Simulation summary

When the gas-phase dissociative ionization e⁻ + ScPhCl2 → ScCl2 + Ph⁺ + 2 e⁻ is calculated with ωB97M-V//ωB97X-D3(BJ) (remark: not checked against measurements; unsure, as CCSD(T) disagrees), the thermodynamic threshold (T = 0 K) is 11.51 eV. When the gas-phase protolysis BI2CH3 + HI → BI3 + CH4 is calculated with PW6B95-D3(BJ)//ωB97X-D3(BJ), the Δ_rH(298 K) is -44.3 kJ mol⁻¹. We ran rev-vdW-DF2//r2SCAN+rVV10 on the reaction Ni* + GaCl3(g) → [1 Ga in Ni's place, with 1 Cl adsorbed]* + NiCl2(g) at a top Ni atom (originally bonded to 5 O) on clean (100) surface of NiO (1.38 nm² surface cell) (remark: not checked against measurements) and found that its conversion-step reaction energy (negative = exothermic) is -0.16 eV. We ran DFT-r2SCAN on In migration by the vacancy mechanism in Ni3Si (Pm-3m) (starting from In on Ni's site and a vacancy of Ni, whose lowest pair has In moved to Si's site) and found that its Bader charge on In in the most stable configuration is 0.64 e, its local magnetic moment on In in the most stable configuration is 0 μB, its ΔV_rel (ground state) is 6.5 Å³, its shortest In–Ni interatomic distance in the most stable configuration is 2.45 angstrom and its shortest In–Si interatomic distance in the most stable configuration is 2.83 angstrom. When a Ga atom (with a share of the trapped electrons; neighbours O at 1.88, 1.91 and 1.92 Å; nearest metal Zn at 2.56 Å; 1.56 Å from the defect) at an O vacancy (charge 0; the missing O was bonded to 1 Ga and 3 Zn; nearest metals Zn at 1.4 Å, Ga at 1.6 Å, Zn at 2.4 Å, Zn at 2.6 Å and Zn at 3.3 Å) in amorphous 1:3:6 indium-gallium-zinc oxide is calculated with LAK ΔSCF on r2SCAN geometries (remark: not checked against measurements; a learned potential made the glass; includes a lasting rearrangement of the glass), the Ga 2p XPS binding energy shift vs. the mean over Ga atoms in the defect-free film is -0.78 eV. We ran PBEsol ΔSCF on r2SCAN+rVV10 geometries on a Ti atom (in C2H8NOTi; bonded to O and N, and to 2 O of the surface) of the adsorbed product of the step (O)2Ti(NMe2)2* + H2O → (O)2Ti(NMe2)(OH)* + HNMe2 (earlier: Ti(NMe2)4 binds at O-H and loses NMe2 as HNMe2, then the grafted group loses NMe2 as HNMe2 to another O-H) on hydroxylated anatase TiO2(001), with 4.7 terminal OH per nm² (coverage 0.78 per nm²) (remark: not checked against measurements; the real surface's full reconstruction is left out; one NMe2 had taken a further hydrogen beforehand, which the equation doesn't show; the product may have lower forms; less sure, as electrons probably drifted into a level that the hole pulls down; less sure for a transition metal in a compound) and found that its core-level Ti 2p3/2 binding-energy shift (relative to Ti bonded to 4 N in gaseous Ti(NMe2)4) is 2.56 eV. We ran harmonic transition-state theory on rev-vdW-DF2 on H2O2(ads) → 2 OH(ads) on Ir(111) with 9.7 preadsorbed O atoms per nm² (surface cell area 1.03 nm²) (remark: this method missed its lab check on clean surfaces' barriers; a structure isn't fully relaxed; the layer rearranges into a higher form than its reference, and a lower one may exist; the search may have missed a lower arrangement of the layer; any barrier to entering the layer is left out) and found that its log₁₀ of the reaction probability per gas-surface collision at 300 °C, without blocking by the layer is -2.2. We ran HSE06 on r2SCAN+rVV10 geometries on 2H-WS2 (P63/mmc) with F on 6.25% of the S sites (2.3×10²¹ cm⁻³) (bulk layered crystal, periodic array of neutral dopants, at the undoped r2SCAN+rVV10 lattice, site symmetry m, no spin-orbit coupling) (remark: not checked against measurements) and found that its calculated band gap of the pristine host is 1.576 eV. When the reaction Si-C + HCl → Si-Cl + H-C of one molecule with one Si-C bond in a-SiCN:H with 21 at.% H (modeled as Si46N32C26H28) (single site chosen for low TS energy, bond length: 1.94 Å, attacked Si coordination: 2 N + 2 C, leaving C coordination: 4 Si, angles to the bond at that C: 85°, 91°, 134°) is calculated with PBE0-D3(BJ) on r2SCAN+rVV10 geometries (remark: not checked against measurements; the glass is a bond-switching model; this glass's gap and easiest reactions may be those of defects), the E(pre-reaction complex) − E(empty glass) − E(free molecule) is -0.60 eV. We ran harmonic transition-state theory on optB88-vdW//rev-vdW-DF2 on the reaction Ru(Me-amd)2(CO)2* → Ru(CH3NC(CH3)NCH2)(Me-amd)(CO)2* + H* on Al-terminated RuAl(100) precovered with 22.3 Ru per nm² (1.61 nm² cell, Me-amd: N,N'-dimethylacetamidinate) (remark: the same calculation in rev-vdW-DF2 missed its lab check on clean surfaces' barriers; the search may have missed a lower arrangement of the layer; may be too fast, as any rise to the separated fragments isn't counted) and found that its log10 of the reactive sticking probability at 300 °C is 0.0. When an ordered monolayer of the carboxylic acid C19H38O2 (R-COOH → RCOO* + ½ H2, R = octadecyl) on bare (110) surface of NiAl is calculated with r2SCAN+rVV10 on rev-vdW-DF2 geometries (remark: not checked against measurements; a small difference, which magnifies errors), the differential reaction energy per molecule from 3.46 to 4.33 molecules/nm² (negative = favorable) is -3.3 eV. When vacancy-mediated migration of In in ZrC (No. 225) (Zr-site species + V_Zr pair, chemical-potential range cut off by elemental precipitation or spontaneous vacancies, stability against other compounds not imposed) is calculated with PBEsol on r2SCAN geometries (remark: the same calculation in r2SCAN missed its lab check; a lower path may be missing; diffusion in real samples may be far faster), the diffusion activation energy at the equilibrium vacancy concentration under Zr-rich conditions is 9.77 eV and the diffusion activation energy at the equilibrium vacancy concentration under C-rich conditions is 8.80 eV.